Calculated properties

| crystal | space group | method | result |
|---|---|---|---|
| monoclinic Be3CdO4 | Pm, No. 6 | LDA | volume 9.1 Å³ per atom |
| YSc2InN4 | R-3m | r2SCAN | computed smallest direct gap 1.960 eV |